First-principles data

compound  space group  case  functional  remark  surface energy [J/m²]
monoclinic AuKCl₂(100) surface  C2/m, no. 12  12.2 Å film  GAM  -  0.1
RuNi2Al3  P4/mmm  (101) surface, 8.4 Å film  BLYP  doubtful: it includes the strain energy of another functional's geometry  1.9
triclinic Pt$_7$Cu$_4$(010)  P$\bar{1}$, No. 2  film thickness 4.6 Å  vdW-DF-cx  doubtful: it includes the strain energy of another functional's geometry  2.5
ScGaN2  R-3m  (10-10) surface, 5.4 Å film  DFT (PBEsol)  -  1.6
monoclinic Pt$_4$Ag(110)  C2/m, No. 12  film thickness 7.8 Å  EAM (force field)  -  2.3
tetragonal Sn$_4$BiTe$_5$(110)  I4/m, No. 87  film thickness 7.0 Å  DFT (PBEsol)  -  0.3
tetragonal Ti$_4$Co(100)  I4/m, No. 87  film thickness 14.0 Å  HSE06 hybrid DFT  doubtful: it includes the strain energy of another functional's geometry  2.2
tetragonal TaNbW$_2$(110)  P4/mmm, No. 123  film thickness 9.1 Å  HSE06 hybrid DFT  doubtful: it includes the strain energy of another functional's geometry  3.1
KSrRhH6  F-43m  (110) surface, 5.4 Å film  HISS  doubtful: it includes the strain energy of another functional's geometry  0.4
hexagonal Al$_3$AsSb$_2$(10$\bar{1}$0)  P6$_3$mc, No. 186  film thickness 11.0 Å  PET-MAD-S 1.6 (machine-learned potential)  -  0.6
orthorhombic barium vanadium sulfide(110)  -  film thickness 11.5 Å  MACE-MPA-0 (machine-learned potential)  doubtful  0.3
wolframite-type nickel molybdate(001)  P2/c, No. 13  film thickness 4.9 Å  DFT (PBEsol)  not the ground state  1.0
Sc2TeSe  P-6m2  (11-20) surface, 7.7 Å film  HISS  doubtful: it includes the strain energy of another functional's geometry  0.8
tetragonal RbGdTe$_4$(100)  P4/nbm, No. 125  film thickness 6.8 Å  DFT (PBEsol)  -  0.4
monoclinic Ba$_3$Pd$_3$Cu(001)  C2/m, No. 12  film thickness 14.9 Å  r2SCAN meta-GGA  -  0.6
orthorhombic TaNb$_2$Mo$_3$(110)  Amm2, No. 38  film thickness 7.8 Å  optB88-vdW  doubtful: it includes the strain energy of another functional's geometry  3.0